{"formula": "LiCeZrS4", "sg": "Imma, #74", "xc": "DFT (r2SCAN)", "plasma frequency ωp [eV]": 0.63, "root mean square (RMS) electron velocity on the Fermi surface [×10⁵ m/s]": 1.16, "figure of merit ρ0λ [×10⁻¹⁶ Ω m²]": 256, "ħω_p,min [eV]": 0.39, "ωp,max [eV]": 0.87, "resistivity–mean free path product along the best axis [×10⁻¹⁶ Ω m²]": 172}
{"formula": "LiRh3", "sg": "Imm2, #44", "xc": "DFT (r2SCAN)", "plasma frequency ωp [eV]": 6.60, "root mean square (RMS) electron velocity on the Fermi surface [×10⁵ m/s]": 5.27, "figure of merit ρ0λ [×10⁻¹⁶ Ω m²]": 6.55, "ħω_p,min [eV]": 4.91, "ωp,max [eV]": 8.20, "resistivity–mean free path product along the best axis [×10⁻¹⁶ Ω m²]": 4.64}
{"formula": "La2PtSi2", "sg": "C2/m, #12", "xc": "DFT (r2SCAN)", "plasma frequency ωp [eV]": 2.32, "root mean square (RMS) electron velocity on the Fermi surface [×10⁵ m/s]": 2.74, "figure of merit ρ0λ [×10⁻¹⁶ Ω m²]": 30.6, "ħω_p,min [eV]": 2.00, "ωp,max [eV]": 2.68, "resistivity–mean free path product along the best axis [×10⁻¹⁶ Ω m²]": 26.1}
{"formula": "Sc2V4Ga3N3", "sg": "C2/c", "xc": "DFT (r2SCAN)", "plasma frequency ωp [eV]": 1.59, "root mean square (RMS) electron velocity on the Fermi surface [×10⁵ m/s]": 1.73, "figure of merit ρ0λ [×10⁻¹⁶ Ω m²]": 38.3, "ħω_p,min [eV]": 0.88, "ωp,max [eV]": 1.88, "resistivity–mean free path product along the best axis [×10⁻¹⁶ Ω m²]": 27.8}
{"formula": "La5Sb2Te2", "sg": "Cmce, #64", "xc": "r2SCAN+rVV10", "plasma frequency ωp [eV]": 1.50, "root mean square (RMS) electron velocity on the Fermi surface [×10⁵ m/s]": 2.07, "figure of merit ρ0λ [×10⁻¹⁶ Ω m²]": 49.7, "ħω_p,min [eV]": 1.46, "ωp,max [eV]": 1.54, "resistivity–mean free path product along the best axis [×10⁻¹⁶ Ω m²]": 45.4}
{"formula": "ordered W0.25Mo0.75", "sg": "Cmmm, #65", "xc": "DFT (r2SCAN)", "plasma frequency ωp [eV]": 8.03, "root mean square (RMS) electron velocity on the Fermi surface [×10⁵ m/s]": 8.82, "figure of merit ρ0λ [×10⁻¹⁶ Ω m²]": 7.08, "ħω_p,min [eV]": 7.86, "ωp,max [eV]": 8.17, "resistivity–mean free path product along the best axis [×10⁻¹⁶ Ω m²]": 6.69}
{"formula": "La2GaAs", "sg": "Cmcm", "xc": "r2SCAN+rVV10", "plasma frequency ωp [eV]": 2.14, "root mean square (RMS) electron velocity on the Fermi surface [×10⁵ m/s]": 3.19, "figure of merit ρ0λ [×10⁻¹⁶ Ω m²]": 36.8, "ħω_p,min [eV]": 0.65, "ωp,max [eV]": 2.72, "resistivity–mean free path product along the best axis [×10⁻¹⁶ Ω m²]": 24.7}
{"formula": "CoIr2Ga4", "sg": "R-3m, #166", "xc": "DFT (r2SCAN)", "plasma frequency ωp [eV]": 5.28, "root mean square (RMS) electron velocity on the Fermi surface [×10⁵ m/s]": 6.29, "figure of merit ρ0λ [×10⁻¹⁶ Ω m²]": 12.0, "ħω_p,min [eV]": 3.51, "ωp,max [eV]": 5.97, "resistivity–mean free path product along the best axis [×10⁻¹⁶ Ω m²]": 9.63}
{"formula": "Sr2Cu2O5", "sg": "Pbam", "xc": "DFT (r2SCAN)", "plasma frequency ωp [eV]": 1.48, "root mean square (RMS) electron velocity on the Fermi surface [×10⁵ m/s]": 2.18, "figure of merit ρ0λ [×10⁻¹⁶ Ω m²]": 56.6, "ħω_p,min [eV]": 0.81, "ωp,max [eV]": 2.18, "resistivity–mean free path product along the best axis [×10⁻¹⁶ Ω m²]": 30.8}
{"formula": "ZrNiRhIn", "sg": "F-43m, #216", "xc": "DFT (r2SCAN)", "plasma frequency ωp [eV]": 2.12, "root mean square (RMS) electron velocity on the Fermi surface [×10⁵ m/s]": 2.69, "figure of merit ρ0λ [×10⁻¹⁶ Ω m²]": 31.4}
{"formula": "Ca3Au8In", "sg": "R3m, #160", "xc": "DFT (r2SCAN)", "plasma frequency ωp [eV]": 3.52, "root mean square (RMS) electron velocity on the Fermi surface [×10⁵ m/s]": 4.86, "figure of merit ρ0λ [×10⁻¹⁶ Ω m²]": 21.0, "ħω_p,min [eV]": 3.35, "ωp,max [eV]": 3.85, "resistivity–mean free path product along the best axis [×10⁻¹⁶ Ω m²]": 17.8}
{"formula": "GdCBr", "sg": "C2/m, #12", "xc": "r2SCAN+rVV10", "plasma frequency ωp [eV]": 2.35, "root mean square (RMS) electron velocity on the Fermi surface [×10⁵ m/s]": 4.06, "figure of merit ρ0λ [×10⁻¹⁶ Ω m²]": 38.3, "ħω_p,min [eV]": 0.33, "ωp,max [eV]": 2.88, "resistivity–mean free path product along the best axis [×10⁻¹⁶ Ω m²]": 24.6}
{"formula": "YAu3Ga3", "sg": "P21/m, #11", "xc": "DFT (r2SCAN)", "plasma frequency ωp [eV]": 4.39, "root mean square (RMS) electron velocity on the Fermi surface [×10⁵ m/s]": 6.05, "figure of merit ρ0λ [×10⁻¹⁶ Ω m²]": 16.9, "ħω_p,min [eV]": 3.21, "ωp,max [eV]": 5.99, "resistivity–mean free path product along the best axis [×10⁻¹⁶ Ω m²]": 9.27}
{"formula": "ZrNi2B2", "sg": "I4/mmm, #139", "xc": "DFT (r2SCAN)", "plasma frequency ωp [eV]": 4.81, "root mean square (RMS) electron velocity on the Fermi surface [×10⁵ m/s]": 4.05, "figure of merit ρ0λ [×10⁻¹⁶ Ω m²]": 9.96, "ħω_p,min [eV]": 3.83, "ωp,max [eV]": 6.33, "resistivity–mean free path product along the best axis [×10⁻¹⁶ Ω m²]": 6.54}
{"formula": "MgPdPt", "sg": "P63/mmc, #194", "xc": "DFT (r2SCAN)", "plasma frequency ωp [eV]": 4.21, "root mean square (RMS) electron velocity on the Fermi surface [×10⁵ m/s]": 4.15, "figure of merit ρ0λ [×10⁻¹⁶ Ω m²]": 13.9, "ħω_p,min [eV]": 3.71, "ωp,max [eV]": 5.07, "resistivity–mean free path product along the best axis [×10⁻¹⁶ Ω m²]": 9.49}
{"formula": "RuIrS4", "sg": "P21/c, #14", "xc": "DFT (r2SCAN)", "plasma frequency ωp [eV]": 2.35, "root mean square (RMS) electron velocity on the Fermi surface [×10⁵ m/s]": 2.85, "figure of merit ρ0λ [×10⁻¹⁶ Ω m²]": 28.2, "ħω_p,min [eV]": 2.14, "ωp,max [eV]": 2.65, "resistivity–mean free path product along the best axis [×10⁻¹⁶ Ω m²]": 22.2}
{"formula": "InGa3Sn", "sg": "P-1, #2", "xc": "DFT (r2SCAN)", "plasma frequency ωp [eV]": 7.50, "root mean square (RMS) electron velocity on the Fermi surface [×10⁵ m/s]": 10.9, "figure of merit ρ0λ [×10⁻¹⁶ Ω m²]": 10.3, "ħω_p,min [eV]": 6.78, "ωp,max [eV]": 8.30, "resistivity–mean free path product along the best axis [×10⁻¹⁶ Ω m²]": 8.63}
{"formula": "MnFe3", "sg": "P63/mmc, #194", "xc": "DFT (r2SCAN)", "plasma frequency ωp [eV]": 2.44, "root mean square (RMS) electron velocity on the Fermi surface [×10⁵ m/s]": 1.93, "figure of merit ρ0λ [×10⁻¹⁶ Ω m²]": 19.3, "ħω_p,min [eV]": 2.42, "ωp,max [eV]": 2.50, "resistivity–mean free path product along the best axis [×10⁻¹⁶ Ω m²]": 19.3}
{"formula": "Rh4Pd5Ge4", "sg": "I4/m, #87", "xc": "DFT (r2SCAN)", "plasma frequency ωp [eV]": 3.24, "root mean square (RMS) electron velocity on the Fermi surface [×10⁵ m/s]": 3.12, "figure of merit ρ0λ [×10⁻¹⁶ Ω m²]": 16.1, "ħω_p,min [eV]": 2.90, "ωp,max [eV]": 3.85, "resistivity–mean free path product along the best axis [×10⁻¹⁶ Ω m²]": 11.5}
{"formula": "Mg8Ag2In", "sg": "C2/m, #12", "xc": "DFT (r2SCAN)", "plasma frequency ωp [eV]": 5.77, "root mean square (RMS) electron velocity on the Fermi surface [×10⁵ m/s]": 8.84, "figure of merit ρ0λ [×10⁻¹⁶ Ω m²]": 14.1, "ħω_p,min [eV]": 5.20, "ωp,max [eV]": 6.36, "resistivity–mean free path product along the best axis [×10⁻¹⁶ Ω m²]": 11.7}
{"formula": "Zr8Ti", "sg": "I4/mmm, #139", "xc": "DFT (r2SCAN)", "plasma frequency ωp [eV]": 4.87, "root mean square (RMS) electron velocity on the Fermi surface [×10⁵ m/s]": 3.78, "figure of merit ρ0λ [×10⁻¹⁶ Ω m²]": 8.42, "ħω_p,min [eV]": 4.84, "ωp,max [eV]": 4.95, "resistivity–mean free path product along the best axis [×10⁻¹⁶ Ω m²]": 7.93}
{"formula": "Hf6NiBi2", "sg": "P-62m, #189", "xc": "DFT (r2SCAN)", "plasma frequency ωp [eV]": 3.28, "root mean square (RMS) electron velocity on the Fermi surface [×10⁵ m/s]": 3.95, "figure of merit ρ0λ [×10⁻¹⁶ Ω m²]": 18.4, "ħω_p,min [eV]": 1.50, "ωp,max [eV]": 5.27, "resistivity–mean free path product along the best axis [×10⁻¹⁶ Ω m²]": 7.26}
{"formula": "ordered Zr0.5Ti0.5Fe2", "sg": "F-43m, #216", "xc": "DFT (r2SCAN)", "plasma frequency ωp [eV]": 3.92, "root mean square (RMS) electron velocity on the Fermi surface [×10⁵ m/s]": 3.48, "figure of merit ρ0λ [×10⁻¹⁶ Ω m²]": 12.0, "transport spin polarisation [%]": 17}
{"formula": "VRhPt4", "sg": "Cmc21, #36", "xc": "DFT (r2SCAN)", "plasma frequency ωp [eV]": 3.85, "root mean square (RMS) electron velocity on the Fermi surface [×10⁵ m/s]": 3.25, "figure of merit ρ0λ [×10⁻¹⁶ Ω m²]": 12.0, "ħω_p,min [eV]": 3.53, "ωp,max [eV]": 4.15, "resistivity–mean free path product along the best axis [×10⁻¹⁶ Ω m²]": 10.5}
{"formula": "HoRuB4", "sg": "Pbam, #55", "xc": "DFT (r2SCAN)", "plasma frequency ωp [eV]": 2.82, "root mean square (RMS) electron velocity on the Fermi surface [×10⁵ m/s]": 4.88, "figure of merit ρ0λ [×10⁻¹⁶ Ω m²]": 31.9, "ħω_p,min [eV]": 2.65, "ωp,max [eV]": 2.94, "resistivity–mean free path product along the best axis [×10⁻¹⁶ Ω m²]": 28.5}
{"formula": "LaMnFeSi2", "sg": "I-4m2, #119", "xc": "DFT (r2SCAN)", "plasma frequency ωp [eV]": 1.22, "root mean square (RMS) electron velocity on the Fermi surface [×10⁵ m/s]": 2.34, "figure of merit ρ0λ [×10⁻¹⁶ Ω m²]": 80.4, "ħω_p,min [eV]": 1.03, "ωp,max [eV]": 1.31, "resistivity–mean free path product along the best axis [×10⁻¹⁶ Ω m²]": 71.2}
{"formula": "Y6SbAs3Se2", "sg": "C2/m, #12", "xc": "r2SCAN+rVV10", "plasma frequency ωp [eV]": 4.04, "root mean square (RMS) electron velocity on the Fermi surface [×10⁵ m/s]": 7.62, "figure of merit ρ0λ [×10⁻¹⁶ Ω m²]": 23.5, "ħω_p,min [eV]": 3.87, "ωp,max [eV]": 4.16, "resistivity–mean free path product along the best axis [×10⁻¹⁶ Ω m²]": 22.1}
{"formula": "YMgB4", "sg": "Pbam, #55", "xc": "DFT (r2SCAN)", "plasma frequency ωp [eV]": 4.10, "root mean square (RMS) electron velocity on the Fermi surface [×10⁵ m/s]": 7.19, "figure of merit ρ0λ [×10⁻¹⁶ Ω m²]": 23.0, "ħω_p,min [eV]": 2.84, "ωp,max [eV]": 5.84, "resistivity–mean free path product along the best axis [×10⁻¹⁶ Ω m²]": 11.5}
{"formula": "Zr3Pd2Ga4", "sg": "C2/m, #12", "xc": "DFT (r2SCAN)", "plasma frequency ωp [eV]": 2.90, "root mean square (RMS) electron velocity on the Fermi surface [×10⁵ m/s]": 3.02, "figure of merit ρ0λ [×10⁻¹⁶ Ω m²]": 19.4, "ħω_p,min [eV]": 2.34, "ωp,max [eV]": 3.76, "resistivity–mean free path product along the best axis [×10⁻¹⁶ Ω m²]": 11.6}
{"formula": "Nd3Ru2Ge2", "sg": "Pbcm, #57", "xc": "DFT (r2SCAN)", "plasma frequency ωp [eV]": 1.84, "root mean square (RMS) electron velocity on the Fermi surface [×10⁵ m/s]": 2.90, "figure of merit ρ0λ [×10⁻¹⁶ Ω m²]": 45.5, "ħω_p,min [eV]": 1.23, "ωp,max [eV]": 2.56, "resistivity–mean free path product along the best axis [×10⁻¹⁶ Ω m²]": 25.6}
{"formula": "CsAgCmSe3", "sg": "Cmcm, #63", "xc": "r2SCAN+rVV10", "plasma frequency ωp [eV]": 1.53, "root mean square (RMS) electron velocity on the Fermi surface [×10⁵ m/s]": 2.09, "figure of merit ρ0λ [×10⁻¹⁶ Ω m²]": 52.1, "ħω_p,min [eV]": 0.52, "ωp,max [eV]": 2.06, "resistivity–mean free path product along the best axis [×10⁻¹⁶ Ω m²]": 29.5}
{"formula": "FeCuSb6", "sg": "C2/m, #12", "xc": "DFT (r2SCAN)", "plasma frequency ωp [eV]": 2.33, "root mean square (RMS) electron velocity on the Fermi surface [×10⁵ m/s]": 3.91, "figure of merit ρ0λ [×10⁻¹⁶ Ω m²]": 38.4, "ħω_p,min [eV]": 2.15, "ωp,max [eV]": 2.49, "resistivity–mean free path product along the best axis [×10⁻¹⁶ Ω m²]": 33.1}